Simulation summary

Formula  Symmetry  System  Method  Result
cubic RhCoInAl  No. 216  -  MACE-MPA-0 (machine-learned potential)  volume 14.6 A^3/atom
27H-carborundum  -  +1% biaxial strain in (0001), no Poisson relaxation  r2SCAN  mean in-plane stress σ∥ (positive = tensile) 6.051 GPa
tetragonal La₂Ir₄GeSi₃  No. 115  -1.2% isotropic strain within the (001) plane  r2SCAN  volume 17.7 A^3/atom
UPtP2  P4/nmm  -  PBEsol+SOC  net spin moment 0.10 Bohr magnetons per atom